First-principles data

S-doped cubic BN (F-43m) with 1.56% of the N sites substituted (1.3×10²¹ cm⁻³), non-SOC calculation, ordered array of neutral impurities, host at its undoped r2SCAN lattice constants / TASK on r2SCAN geometries (remark: the same calculation in HSE06 missed its lab check) / εF − εv 5.754 eV / optical m* for n-type carriers 0.408 m0 / Drude plasma frequency 2.12 eV
W(001)/o-Hf0.5Zr0.5O2/W(001) heterostructure with excess O at an areal density of 6.0 nm⁻², Hf atom (bonded to 6 O at 2.02 to 2.71 Å and 1 N at 2.14 Å; bonded to the added N; 3.0 Å into the orthorhombic Hf0.5Zr0.5O2 from the electrode's outer plane that the polarization points away from) at N on O's site (1.3 Å outside the electrode's outer plane that the polarization points away from) in a stack / r2SCAN ΔSCF (remark: atoms' shifts narrowly missed their lab check; one small model of the interface; the stack has a lower, rebuilt form; the shift's zero is unsure by a few tenths of an eV; the frozen core made Hf's shifts 21% too large in test molecules) / Hf 4f XPS shift relative to the mean line of pristine orthorhombic-phase Hf0.5Zr0.5O2, 3 to 5.5 Å from the metal -0.46 eV
amorphous ternary oxide containing gallium and zinc in a mole ratio of 2 to 1, Ga atom (neighbours O at 1.84, 1.90 and 1.91 Å; H at 1.62 Å; nearest metal Ga at 2.86 Å; 1.62 Å from the defect) at an O vacancy holding one H (charge 0; as H on metal; the missing O was bonded to 2 Ga and 1 Zn; nearest metals Ga at 1.7 Å, Ga at 1.9 Å, Zn at 2.0 Å, Zn at 3.1 Å and Ga at 3.3 Å) / r2SCAN (remark: a learned potential made the glass; it may ionize in a larger cell; this form is never the stable one in HSE06) / local s spin magnetization inside the PAW sphere -0.005 electrons / p-projected spin density integrated over the atomic PAW sphere 0.002 electrons / d-orbital spin population in the atom's PAW sphere 0.011 electrons
amorphous ternary oxide containing indium and gallium in a mole ratio of 2 to 1, In atom (bonded to 5 O; 2.88 Å from the defect) at interstitial H (charge +1; as a hydroxyl; nearest metals In at 2.5 Å, In at 2.7 Å, In at 2.7 Å, In at 2.8 Å and In at 2.9 Å) / r2SCAN (remark: not checked against measurements; a learned potential made the glass; without the cell's charged background, about 0.2 eV higher per unit of positive charge; with the core hole its sign may differ) / In 1s BE shift (initial state only) vs. mean In BE of the defect-free film 0.01 eV / initial-state In 1s core-level shift (CLS) from the same atom's binding energy in the pristine structure 0.14 eV